First-principles data

[DFT-PBEsol] Ir (Fm-3m), interstitial C at the 1/2⟨110⟩ 60° dislocation, Burgers vector 1/2⟨110⟩, line along ⟨110⟩, glide plane (111), one defect per 8.1 Å of line: nearest-neighbor distance of C at the dislocation core = 1.92 Å, Loewdin partial charge of the carbon atom at the dislocation core = -0.61 e, distance r from the core center, most stable site = 5.6 Å, ΔV/V (Voronoi) of its most favorable site in the clean core = 5.2 %
[DFT-PBEsol] Mo (Im-3m), interstitial C at the 1/2⟨111⟩ screw dislocation, Burgers vector 1/2⟨111⟩, line along ⟨111⟩, one defect per 8.1 Å of line: nearest-neighbor distance of C at the dislocation core = 2.1 Å, Loewdin partial charge of the carbon atom at the dislocation core = -0.73 e, distance r from the core center, most stable site = 1.4 Å, ΔV/V (Voronoi) of its most favorable site in the clean core = 2.8 %